Computed values

At the PBEsol level, the band of the bend of OH bonded to Hf and Si (mixed with the wag of NH2 bonded to Hf and N; one mode per cell) at the reacting site after the step O-HfCl3* + N2H4 → O-HfCl2(NHNH2)* + HCl (earlier: HfCl4 binds at O-H and loses Cl as HCl) on α-cristobalite SiO2(101) slab bearing 4.9 single silanols (≡Si-OH) per square nanometer of surface (supercell cross-section 1.6 nm²) (remark: not checked against measurements; another conformer than in r2SCAN+rVV10; the product may have lower forms) shows an infrared intensity (per cell, field normal to the surface) of 160 km/mol.